First-principles data

formula & symmetry & system & functional & result \\
\hline
GaSc$_{2}$N$_{3}$ & I4/mmm & +1% biaxial strain in the (001) plane & HSE06 & relative change in the (001) interplanar spacing -0.753 % \\
Al$_{2}$Ti$_{2}$Zr & P4/mbm & - & HSE06 & atomic volume 18 Å^3/atom \\